Calculated properties

With LDA (VWN), we obtain for intermetallic WMoIrPt in Pmm2 (-2% uniaxial strain parallel to [001]) a D(E) averaged from about 0.2 eV below to about 0.2 eV above EF of 0.522 states/eV per atom and an avg. Fermi velocity vF of 5.221 10⁵ m/s.
With PET-OMat-S (machine-learned potential), we obtain for ordered Sn0.25Si1.25Ge0.5C in Pmm2 a bulk modulus of 130 GPa.